Calculated properties

When low-temperature LaIr2Si2(104) is calculated with r²SCAN+rVV10, the surface energy γ is 1.89 J/m2.
We ran PBEsol on spinel tritin tetranitride (No. 227) and found that its E_f is 0.09 eV/atom.
When the (501) surface of TiO2 (Pbca) is calculated with r2SCAN (remark: perhaps lowered by a distortion), the surface energy γ is 1.07 J/m2. Measurements on TiO2 (rutile, P42/mnm) find a mean surface energy of 2.2 J/m² (anhydrous surface).
When Ca5Cu2Ga2As4S2 (No. 160) is calculated with HSE06, the calculated E_g^dir is 0.44 eV.
We ran r2SCAN on the Sr-Cu-Ga compound SrCu2Ga2 (No. 139) and found that its volume per atom is 19.0 A^3/atom.
When cobalt(II) chromite spinel is calculated with r²SCAN+U, the magnetic moment per atom is 0.43 μB per atom. Measurements on it find a saturation moment per atom of 0.0257 μB (spinel, 4 K).
When BaCdSiTe4 (No. 23) is calculated with r²SCAN+rVV10, the E_f is -0.81 eV/atom.
We ran r2SCAN on the Ti-Mn-Co compound Ti2MnCo3 (No. 166) and found that its magnetic moment per atom is 0.79 μB per atom.
We ran r²SCAN+rVV10 on Ag2BeSiSe2S2 (C2) and found that its mass density is 4.85 g cm⁻³, its formation energy with respect to competing phases is 45 meV atom⁻¹ and its E_coh is 3.89 eV/atom.
We ran r2SCAN on the (011) surface of HfW7 (C2/m) and found that its surface energy γ is 3.22 J/m2.
We ran r²SCAN+rVV10 on barium thorium oxide(010) (No. 62) and found that its surface energy γ is 1.02 J/m2.
When the (101) surface of Ni3Ga2Si4 (Immm) (sites: 2) is calculated with RPA, on RPBE's structures, the E_ads(H) from the RPA is -0.20 eV, the adsorption energy of CO in the random phase approximation is -0.43 eV and the ΔE_H* − ΔE_CO* at the RPA level is 0.22 eV.